Within DFT (PBEsol), RhCo2 (space group P4/nmm) is found to have a unit-cell edge length a of 2.586 Å, a lattice parameter c of 10.37 Å, a crystal density of 10.57 g/cm³, a mean nearest-neighbor separation of 2.475 Å and a shortest interatomic contact of 2.426 Å.

Within DFT (PBEsol), La3AgSnSe7 (space group P63) is found to have a unit-cell edge length a of 10.75 Å and a lattice parameter c of 6.180 Å. In the lab, La3AgSnSe7 (P63) shows a = 10.805, c = 6.246 Å (hexagonal, single crystal).

PdNi4Cu3 (space group P2/c) was studied in r2SCAN meta-GGA, where its unit-cell edge length a equals 4.352 Å, its unit-cell edge length b equals 5.131 Å and its lattice parameter c equals 8.375 Å.

An As atom occupying a P lattice site in H2MnP2O7 (space group C2/c) (substitution level 1/8) was studied in r2SCAN meta-GGA, where its unit-cell edge length a equals 7.135 Å, its unit-cell edge length b equals 7.905 Å, its lattice parameter c equals 9.445 Å, its mean dopant–neighbour distance over the 4 closest atoms equals 1.694 Å and its per-atom volume change ΔV/V_0 equals 1.398 %.

Sc substituting for Pd (site 1 of 2) in D022 NbPd3 (space group I4/mmm) (1 in 27) was studied in r2SCAN meta-GGA, where its unit-cell edge length a equals 3.924 Å, its lattice parameter c equals 8.019 Å, its mean dopant–neighbour distance over the 12 closest atoms equals 2.828 Å and its per-atom volume change ΔV/V_0 equals 1.101 %.

Within r2SCAN meta-GGA, Cd2Hg4Se3Te3 (space group Cm) is found to have a unit-cell edge length a of 7.780 Å, a unit-cell edge length b of 13.54 Å and a lattice parameter c of 7.788 Å.

A Se atom occupying an O lattice site (next to 4 Sc) in ScO2 (space group C2/m) (substitution level 1/16) was studied in HSE06 hybrid DFT, where its unit-cell edge length a equals 6.993 Å, its unit-cell edge length b equals 3.397 Å, its lattice parameter c equals 5.823 Å, its mean dopant–neighbour distance over the 4 closest atoms equals 2.493 Å and its per-atom volume change ΔV/V_0 equals 9.767 %.

Within r2SCAN meta-GGA, a Zn atom occupying a Li lattice site in Li2VF6 (space group P42/mnm) (substitution level 1/8) is found to have a unit-cell edge length a of 4.598 Å, a lattice parameter c of 8.950 Å, a mean dopant–neighbour distance over the 6 closest atoms of 2.017 Å and a per-atom volume change ΔV/V_0 of 1.825 %.

Zr3Ti3GaSb2 (space group P-62m) was studied in r2SCAN meta-GGA, where its unit-cell edge length a equals 7.254 Å and its lattice parameter c equals 3.931 Å.

Sn5Ge5Si6 (space group P3m1) was studied in r2SCAN meta-GGA, where its unit-cell edge length a equals 4.128 Å and its lattice parameter c equals 27.45 Å.

SrY2F8 (space group P4/mmm) was studied in DFT (PBEsol), where its unit-cell edge length a equals 5.356 Å and its lattice parameter c equals 5.822 Å.

A Hf atom occupying a Ca lattice site in CaTiNbIr2 (space group I-4m2) (substitution level 1/5) was studied in r2SCAN meta-GGA, where its unit-cell edge length a equals 4.345 Å, its lattice parameter c equals 10.47 Å, its mean dopant–neighbour distance over the 16 closest atoms equals 3.337 Å and its per-atom volume change ΔV/V_0 equals -1.244 %.

Ga substituting for Zn in YSc2Zn (space group P4/mmm) (1 in 8) was studied in r2SCAN meta-GGA, where its unit-cell edge length a equals 3.352 Å, its lattice parameter c equals 8.479 Å, its mean dopant–neighbour distance over the 8 closest atoms equals 2.895 Å and its per-atom volume change ΔV/V_0 equals -0.017 %.

A Li atom occupying a Zn lattice site (site 3 of 5) in CdZn5S3Se3 (space group Cm) (substitution level 1/15) was studied in r2SCAN meta-GGA, where its unit-cell edge length a equals 14.74 Å, its unit-cell edge length b equals 3.934 Å, its lattice parameter c equals 9.468 Å, its mean dopant–neighbour distance over the 4 closest atoms equals 2.441 Å and its per-atom volume change ΔV/V_0 equals -0.183 %.

Fe2Ir (space group Cmcm) was studied in DFT (PBEsol) (remark: not the ground state; doubtful), where its unit-cell edge length a equals 2.588 Å, its unit-cell edge length b equals 13.22 Å, its lattice parameter c equals 4.024 Å, its crystal density equals 14.66 g/cm³, its mean nearest-neighbor separation equals 2.486 Å and its shortest interatomic contact equals 2.479 Å.

Within DFT (PBEsol), a Cu atom occupying a Ni lattice site (site 3 of 4) in Fe3CoNi4 (space group R3m) (25% Cu-doped) is found to have a unit-cell edge length a of 2.463 Å, a lattice parameter c of 48.69 Å, a mean dopant–neighbour distance over the 12 closest atoms of 2.490 Å and a per-atom volume change ΔV/V_0 of 1.079 %.